DFT-LDA gives Ni₂RhSc₃SiGe₂ (Amm2, no. 38) (remark: doubtful: it includes the strain energy of another functional's geometry) a ΔE_mix vs. Amm2 Sc₃RhNi₂Ge₃ and Amm2 Sc₃RhNi₂Si₃ of -21.50 meV atom⁻¹.